Simulation summary

When 1T-RhTe2 is calculated with RPBE + Boltzmann transport with electron-phonon scattering (remark: the same calculation in r2SCAN missed its lab check; without dispersion, so weakly bound layers or chains may lie too far apart), the electrical resistivity due to phonon scattering at 295 K, current along a is 38.5 uOhm cm, the ρph along the c axis at 295 K is 83.9 uOhm cm, the phonon-limited resistivity 3/Tr(σ) at 295 K is 46.9 uOhm cm and the phonon-limited electron mean free path at 295 K, calculated as ρλ divided by the phonon-limited resistivity is 3.23 nm.

When MgNiGe in Pnma, No. 62 is calculated with PBEsol + Boltzmann transport (remark: the same calculation in r2SCAN missed its lab check), the electrical resistivity due to phonon scattering at 295 K, current along a is 28.6 uOhm cm, the b-axis phonon-limited resistivity at 295 K is 12.4 uOhm cm, the ρph along the c axis at 295 K is 16.5 uOhm cm and the orientationally averaged phonon-limited resistivity at 295 K is 17.0 uOhm cm.

When PtAg3 in Pm-3m, No. 221 is calculated with r²SCAN + Boltzmann transport with electron-phonon scattering (remark: this method missed its lab check), the phonon-limited electrical resistivity at 295 K is 2.58 uOhm cm and the phonon-limited electron mean free path at 295 K, calculated as ρλ divided by the phonon-limited resistivity is 40.7 nm.

When Li2MgTl in Fm-3m is calculated with PBEsol + Boltzmann transport with electron-phonon scattering (remark: the same calculation in r2SCAN missed its lab check), the phonon-limited electrical resistivity at 295 K is 10.9 uOhm cm and the phonon-limited electron mean free path at 295 K, calculated as ρλ divided by the phonon-limited resistivity is 10.3 nm.

We ran r²SCAN + Boltzmann transport with electron-phonon scattering on ScNi2Si2 in I4/mmm (remark: this method missed its lab check) and found that its electrical resistivity due to phonon scattering at 295 K, current along a is 20.8 uOhm cm, its ρph along the c axis at 295 K is 10.8 uOhm cm, its phonon-limited resistivity 3/Tr(σ) at 295 K is 15.9 uOhm cm and its phonon-limited electron mean free path at 295 K, calculated as ρλ divided by the phonon-limited resistivity is 5.66 nm.

When CaF2-type PtAl2 is calculated with r²SCAN + Boltzmann transport (remark: this method missed its lab check), the phonon-limited electrical resistivity at 295 K is 6.74 uOhm cm, the phonon-limited electrical resistivity at 373 K is 8.77 uOhm cm and the phonon-limited electrical resistivity at 673 K is 16.4 uOhm cm.

When ZrBr in R-3m, No. 166 is calculated with r²SCAN + Boltzmann transport with electron-phonon scattering (remark: this method missed its lab check; without dispersion, so weakly bound layers or chains may lie too far apart; its Fermi surface is small, so slight doping could change this greatly; it has a gap, or nearly one, in some functional, so may be no metal; may not be converged), the electrical resistivity due to phonon scattering at 295 K, current along a is 404 uOhm cm, the ρph along the c axis at 295 K is 132000 uOhm cm, the phonon-limited resistivity 3/Tr(σ) at 295 K is 605 uOhm cm and the phonon-limited electron mean free path at 295 K, calculated as ρλ divided by the phonon-limited resistivity is 4.30 nm.

We ran RPBE + Boltzmann transport with electron-phonon scattering on β′-MgAg (remark: the same calculation in r2SCAN missed its lab check) and found that its phonon-limited electrical resistivity at 295 K is 3.94 uOhm cm and its phonon-limited electron mean free path at 295 K, calculated as ρλ divided by the phonon-limited resistivity is 24.0 nm.